Simulation summary

| formula | symmetry | system | theory | remark | result |
|---|---|---|---|---|---|
| ZrO2 | P42/nmc | interstitial Cu | DD-RSH-CAM | a lower state may be missing; less sure for a partly filled d or f shell; this method missed its lab check | (2+/3+) thermodynamic transition level above the valence band edge 1.53 eV; (2+/3+) thermodynamic transition level below the conduction band edge 5.14 eV; (+/2+) thermodynamic transition level above the valence band edge 3.71 eV; (+/2+) thermodynamic transition level below the conduction band edge 2.96 eV; (-/+) thermodynamic transition level above the valence band edge 5.86 eV; (-/+) thermodynamic transition level below the conduction band edge 0.81 eV |
| gas-phase dissociative ionization e⁻ + Zn(CH2Ph)Cl → Zn(CH2Ph)⁺ + Cl + 2 e⁻ | - | - | B2GP-PLYP-D3(BJ)//ωB97X-D3(BJ) | not checked against measurements | minimum energy thermochemically required for the reaction at 0 K 11.13 eV |
| amorphous InGaZnO4 of low density (5.53 g/cm³) | - | O atom (bonded to 1 In and 2 Ga; 3.89 Å from the defect) at an O vacancy holding one H (charge +1; as H on metal; the missing O was bonded to 3 In and 1 Zn; nearest metals In at 1.8 Å, In at 2.5 Å, In at 2.8 Å, In at 2.9 Å and Zn at 3.0 Å) | LAK on r2SCAN geometries | such values missed their lab check; a learned potential made the glass | C_Q(¹⁷O) 5.72 MHz |
| gas-phase reaction Cl2 → 2 Cl | - | - | CCSD(T)//PBE0-D3(BJ) | not checked against measurements | 298 K enthalpy of reaction 229.3 kJ/mol |